1. P vacancy near the HfO2/InP(001) (In-terminated) interface, interface 1, upper (001) surface of InP, cation-terminated, adjoining HfO2: site 8.0 Å within InP, bonded to 4 In: r2SCAN meta-GGA (remark: one site in one model; shallow levels aren't counted) stable charge with the Fermi level at the VBM of InP 1 e, stable charge with the Fermi level at the CBM of InP -1 e